{"compound": "amorphous InGaZnO4", "system": "O atom (bonded to 1 In, 1 Ga and 1 Zn; 3.80 Å from the defect) at an O vacancy holding one H (charge +1; as H on metal; the missing O was bonded to 2 In and 2 Zn; nearest metals Zn at 1.9 Å, In at 2.0 Å, In at 2.4 Å, Zn at 2.5 Å and Zn at 3.8 Å)", "method": "r²SCAN", "remark": "such values missed their lab check; a learned potential made the glass", "¹⁷O C_Q [MHz]": 4.92, "electric-field-gradient (EFG) asymmetry η": 0.49}